Computed values

formula  space group  system  functional  cell volume per atom [A^3/atom]
orthorhombic MoW2  Fmmm  ε_[100] = +1.5%, uniaxial  PBE  16.2
cubic ordered Ba0.5Sr0.5ZrO3  Fm-3m  -  LDA  14.0